First-principles data

We ran r2SCAN meta-GGA on Ca2CdO3(001) surface (Immm) (20.0 Å film) and found that its electron affinity is 1.6 eV.